First-principles data

| Formula | Symmetry | Case | Method | Result |
|---|---|---|---|---|
| tetragonal Nb$_{2}$MoRu$_{9}$ | P4/mmm, No. 123 | neutral vacancy on the Mo sublattice, 48-atom host supercell, chemical potentials taken from the elemental phases | r2SCAN meta-GGA | E$_{f}$ 3.44 eV |
| tetragonal InSb$_{2}$O$_{4}$Br | P4/mmm, No. 123 | neutral H interstitial defect, 32-atom supercell | HSE06 hybrid DFT | calculated largest gap near E$_{F}$ 1.786 eV; calculated HOMO-LUMO gap 0.000 eV |
| tetragonal TaIr$_{2}$(101) surface | I4$_{1}$/amd, No. 141 | 7.7-Å-thick slab | r2SCAN+SOC | DOS near E$_{F}$ (about ±0.2 eV) 0.686 states/eV per atom |
| tetragonal Nb$_{2}$IrSi$_{2}$(100) surface | P4/mbm, No. 127 | 9.2-Å-thick slab | HSE06 hybrid DFT | calculated bandgap 0.00 eV |